Simulation summary

Q: What does r2SCAN+rVV10 give for H2O/α-cristobalite SiO2(101) with 4.9 NH2 nm⁻² (intact molecule, surface coverage 0.61 nm^-2) (remark: the surface is metastable, as it has a lower form)?
A: The deformation energy of the surface is 0.07 eV, the adsorbate contribution to the deformation energy is 0.01 eV, the interaction energy of adsorbate and substrate frozen in their adsorbed geometries is -0.65 eV, the nonlocal dispersion contribution to the adsorption energy is -0.09 eV, the change in vibrational zero-point energy (ZPE) due to adsorption is 0.09 eV and the highest harmonic ν̃ of the adsorbate is 3790 cm⁻¹.

Task: estimate the r2SCAN+rVV10 result for Si(OEt)4 adsorbed on Si(100)-(2×1), with one F on each dimer atom (intact molecule, surface coverage 0.85 nm^-2) (remark: at best metastable, as a reacted form is lower in r2SCAN+rVV10).
Answer: deformation energy of the surface 0.22 eV, adsorbate contribution to the deformation energy 0.15 eV, interaction energy of adsorbate and substrate frozen in their adsorbed geometries -0.95 eV and nonlocal dispersion contribution to the adsorption energy -0.57 eV

Task: estimate the r2SCAN+rVV10 result for SiCl4 adsorbate on a hydroxylated α-Al2O3(0001) surface with a bridging OH coverage of 15.3 per nm² (intact molecule, surface coverage 0.73 nm^-2).
Answer: deformation energy of the surface 0.00 eV, adsorbate contribution to the deformation energy 0.01 eV, interaction energy of adsorbate and substrate frozen in their adsorbed geometries -0.46 eV, nonlocal dispersion contribution to the adsorption energy -0.30 eV, change in vibrational zero-point energy (ZPE) due to adsorption 0.01 eV and highest harmonic ν̃ of the adsorbate 615 cm⁻¹

Q: What does r2SCAN+rVV10 give for Cl2 adsorbed on bare monoclinic HfO2(-111) (coverage 0.76 per nm², intact) (remark: at best metastable, as a reacted form is lower in r2SCAN+rVV10)?
A: The deformation energy of the surface is 0.10 eV, the adsorbate contribution to the deformation energy is 0.05 eV, the interaction energy of adsorbate and substrate frozen in their adsorbed geometries is -0.91 eV, the nonlocal dispersion contribution to the adsorption energy is -0.25 eV, the change in vibrational zero-point energy (ZPE) due to adsorption is 0.02 eV and the highest harmonic ν̃ of the adsorbate is 415 cm⁻¹.